{"formula": "pair of bare Mo(110) and, as its reference, amorphous SiO₂ with 4.1 OH/nm²", "case": "initial uptake of bis(tert-butylimido)bis(dimethylamido)molybdenum after the inhibitor (dimethylamino)trimethylsilane (100 Pa; a full layer wherever it stays), precursor supplied at 10 Pa", "xc": "transition-state theory on rev-vdW-DF2//r²SCAN+rVV10 (no better than guessing on published processes)", "remark": "this method missed its lab check on sticking probabilities; first steps on ideal surfaces, not a film's selectivity; one patch of a glass that a learned potential made; the slab has a lower form; this approach missed its lab check on selectivity; uptake on Mo(110) may be too low; uptake on SiO2 is rough", "orders of magnitude by which uptake on Mo(110) is faster than on SiO₂ at 150 °C": 18.4}